Computed values

[GGA-PBEsol] hexagonal Mn₂IrCoGe₂ [No. 187]: near-Fermi-level density of states (DOS, window half-width ≈ 0.2 eV) = 0.714 states/eV per atom, spin polarization ratio near the Fermi energy = -3.92 %, modulus of rigidity (Hill average) = 48.67 GPa, E_Hill = 133.6 GPa, C11 = 305.9 GPa, C12 = 212.0 GPa